{"formula": "Pd4Pt5Ga4", "sg": "I4/m", "xc": "r²SCAN", "average Bader volume of Pd [Å3]": 15.8, "average Bader volume of Pt [Å3]": 17.6, "average Bader volume of Ga [Å3]": 10.4}
{"formula": "LiCaGe", "sg": "Pnma", "xc": "r²SCAN", "average Bader volume of Li [Å3]": 3.7, "average Bader volume of Ca [Å3]": 15.4, "average Bader volume of Ge [Å3]": 45.3}
{"formula": "La6Mg23Ru", "sg": "Fm-3m", "xc": "r²SCAN", "average Bader volume of La [Å3]": 29.0, "average Bader volume of Mg [Å3]": 24.7, "average Bader volume of Ru [Å3]": 31.3}
{"formula": "Nb6PdAu", "sg": "Pm-3", "xc": "r²SCAN", "average Bader volume of Nb [Å3]": 16.2, "average Bader volume of Pd [Å3]": 20.5, "average Bader volume of Au [Å3]": 22.7}